[AM05] TiRhCu4 in F-43m, Sc substituting for Ti, 1 in 4 (remark: doubtful: it includes the strain energy of another functional's geometry): substitution energy = -0.45 eV
[r2SCAN+D3(BJ)-ATM] SnSi2 in P2/m, #10, arsenic atom occupying a silicon lattice site (site 2 of 4), substitution level 1/16: substitution energy = 0.17 eV
[r2SCAN+D3(BJ)-ATM] Ga2AlAsSb2 in Pm, #6, zinc atom occupying a gallium lattice site (site 1 of 4), substitution level 1/8: substitution energy = 0.58 eV
[GGA-PBEsol] Mo3S3I in R-3, #148, tellurium atom occupying an iodine lattice site, substitution level 1/4: substitution energy = 0.70 eV